hexagonal SnSSe in P-6m2, using the TiSSe cell parameters by r2SCAN+rVV10 → average DOS within approximately ±0.2 eV of the Fermi level 0.360 states/eV per atom
GeSn7 in P-43m, +1.6% uniaxial strain along [110] by PBEsol+D3(BJ) → average DOS within approximately ±0.2 eV of the Fermi level 0.081 states/eV per atom
monoclinic CoNiGeSi in P2_1 by DFT (PBE) → average DOS within approximately ±0.2 eV of the Fermi level 0.473 states/eV per atom
orthorhombic HfMoO4 in Cmmm by LAK → average DOS within approximately ±0.2 eV of the Fermi level 0.211 states/eV per atom, spin polarisation of the electronic states near the Fermi level 100 %, max. atomic spin moment m_s 1.808 μB
trigonal Ga3NPAs in P3m1 by DFT-LDA → average DOS within approximately ±0.2 eV of the Fermi level 0.090 states/eV per atom
tetragonal Cr2ZrCN2 in I4mm, -1.2% biaxial strain parallel to (001) by r2SCAN+rVV10 → average DOS within approximately ±0.2 eV of the Fermi level 0.403 states/eV per atom, spin polarisation of the electronic states near the Fermi level 64.38 %, max. atomic spin moment m_s 2.823 μB
trigonal Al3NSb2 in P3m1 by DFT-LDA → average DOS within approximately ±0.2 eV of the Fermi level 0.285 states/eV per atom
tetragonal CoPt2Si6 in I4/mmm by r2SCAN meta-GGA → average DOS within approximately ±0.2 eV of the Fermi level 0.146 states/eV per atom
orthorhombic NbPb2C2Sn in Imm2, pressure: 3 GPa by AM05 → average DOS within approximately ±0.2 eV of the Fermi level 0.699 states/eV per atom
tetragonal LuIn2Ga in P4/mmm, ε_[100] = +1.6%, uniaxial by r2SCAN meta-GGA → average DOS within approximately ±0.2 eV of the Fermi level 0.377 states/eV per atom, mean magnitude of the group velocity on the Fermi surface 7.738 10⁵ m/s
hexagonal hafnium nitride (HfN) in P6_3/mmc, -3% biaxial strain parallel to (0001) by DFT-LDA → average DOS within approximately ±0.2 eV of the Fermi level 0.289 states/eV per atom
trigonal Au2CuIn in P3m1 by DFT (PBEsol) → average DOS within approximately ±0.2 eV of the Fermi level 0.273 states/eV per atom, mean magnitude of the group velocity on the Fermi surface 8.720 10⁵ m/s, free-carrier plasma energy averaged over all directions 6.526 eV, intraband plasma frequency ω_p (E ∥ ab) 6.459 eV, ħω_p,c 6.657 eV, product of resistivity and electron mean free path, averaged over directions 12.52 10⁻¹⁶ Ω m²
orthorhombic ordered Ge0.5Si0.5PCl in Pmm2 by DFT-LDA → average DOS within approximately ±0.2 eV of the Fermi level 0.355 states/eV per atom
tetragonal FePtNi6 in P4/mmm by DFT (PBEsol) → average DOS within approximately ±0.2 eV of the Fermi level 1.250 states/eV per atom, spin polarisation of the electronic states near the Fermi level -62.49 %, max. atomic spin moment m_s 2.794 μB
FeCo2Ni in P4/mmm by DFT-LDA (remark: doubtful) → average DOS within approximately ±0.2 eV of the Fermi level 1.197 states/eV per atom, spin polarisation of the electronic states near the Fermi level -14.35 %, C12 190.8 GPa, Poisson's ratio (Hill) 0.284, polycrystalline longitudinal sound velocity 6.357 km s⁻¹
tetragonal Sr2RuNbO6 in P4/mmm, ε_[110] = +2%, uniaxial by r2SCAN meta-GGA → average DOS within approximately ±0.2 eV of the Fermi level 0.198 states/eV per atom, spin polarisation of the electronic states near the Fermi level -76.66 %, max. atomic spin moment m_s 0.934 μB
trigonal GaVC2 in P3m1, +2.4% biaxial strain parallel to (0001) by DFT-LDA → average DOS within approximately ±0.2 eV of the Fermi level 0.297 states/eV per atom
hexagonal HfC2 in P6/mmm by DFT (PBE) → average DOS within approximately ±0.2 eV of the Fermi level 0.275 states/eV per atom, mean magnitude of the group velocity on the Fermi surface 8.888 10⁵ m/s, free-carrier plasma energy averaged over all directions 8.087 eV, intraband plasma frequency ω_p (E ∥ ab) 8.785 eV, ħω_p,c 6.468 eV, product of resistivity and electron mean free path, averaged over directions 7.397 10⁻¹⁶ Ω m²
cubic tungsten triselenide (WSe3) in Pm-3m by WC → average DOS within approximately ±0.2 eV of the Fermi level 0.703 states/eV per atom, mean magnitude of the group velocity on the Fermi surface 5.961 10⁵ m/s
MnRh in Pm-3m by DFT-LDA → average DOS within approximately ±0.2 eV of the Fermi level 0.789 states/eV per atom, mean magnitude of the group velocity on the Fermi surface 4.330 10⁵ m/s, spin polarisation of the electronic states near the Fermi level 64.76 %, max. atomic spin moment m_s 3.195 μB; vs expt.: MnRh (tetragonal CuAu (L1_0) type, P4/mmm): ordered moment 2.3 μB (for Mn, 77 K, neutron diffraction)
orthorhombic NbWO5 in Amm2 by DFT-LDA (remark: doubtful: this method may have relaxed the cell to another structure than the given one) → average DOS within approximately ±0.2 eV of the Fermi level 0.345 states/eV per atom
monoclinic ordered Ge0.75Sn0.25 in C2/m, strained +1.5% in shear between [001] and [010] by DFT (PBEsol) → average DOS within approximately ±0.2 eV of the Fermi level 0.100 states/eV per atom, ΔE vs. the undeformed cell 0.619 meV atom⁻¹, σ_shear 0.508 GPa
hexagonal vanadium disilicide, ε_[11-20] = -3%, uniaxial by DFT (PBE) → average DOS within approximately ±0.2 eV of the Fermi level 0.589 states/eV per atom, ΔE vs. the undeformed cell 13.60 meV atom⁻¹, σ (uniaxial, tension positive) -11.62 GPa
bcc gold by rSCAN (remark: doubtful) → average DOS within approximately ±0.2 eV of the Fermi level 0.272 states/eV per atom